Calculated properties

Formula & Symmetry & Case & Functional & Remark & Result \\
\hline
Ba$_2$ZrTiO$_6$ & No. 123 & - & PET-MAD-S 1.6+D3(BJ) (machine-learned potential) & - & atomic volume 13.6 Å³ per atom \\
InGaS3 & C2/m & (001) surface, 14.0 Å film & PET-MAD-S 1.6 (machine-learned potential) & - & surface energy 0.81 J m⁻² \\
NbWTe₄ & Pmn2₁, #31 & isolated sheet, 2-layer stack & PBE+D3(BJ) & - & electron work function 4.74 eV \\
Cd$_3$SSe$_2$ & No. 164 & Ga on the Cd site (next to 6 Se), on 1 of 12 sublattice sites & DFT-PBE & - & unit cell dimension a 3.979 Å; c 9.761 Å; average distance from the dopant site to its 6 nearest neighbors 2.758 Å; change in average atomic volume -0.982 % \\
Ti2SiGe & P2/m & - & PET-MAD-S 1.6 (machine-learned potential) & - & enthalpy of formation -0.51 eV atom⁻¹ \\
MgMnGe & - & thin film exposing the (001) face, ~13 Å thick, outermost Mg replaced by Al & DFT-PBE & doubtful & DOS near E$_F$ (about ±0.2 eV) 0.573 states/eV per atom; degree of spin polarisation around E$_F$ -13.85 % \\
InGaAlP$_3$ & No. 44 & - & PBE+D3(BJ) & - & computed electronic band gap 1.54 eV \\
SnGeTe2 & Cm & (010) surface, 4.3 Å film & DFT (LDA) & - & electron affinity 4.17 eV \\